Simulation summary

Q: What does r2SCAN meta-GGA give for Zr$_4$SbAsP$_2$ in P-6m2?
A: The elastic constant (C11) is 197 GPa, the elastic constant (C12) is 80.8 GPa, the elastic constant (C13) is 93.4 GPa, the elastic constant (C33) is 224 GPa and the elastic constant (C44) is 117 GPa.

Q: What does r2SCAN meta-GGA give for VIrSi in Pnma?
A: The elastic constant (C11) is 295 GPa, the elastic constant (C12) is 115 GPa, the elastic constant (C13) is 132 GPa, the elastic constant (C22) is 381 GPa, the elastic constant (C23) is 163 GPa and the elastic constant (C33) is 441 GPa.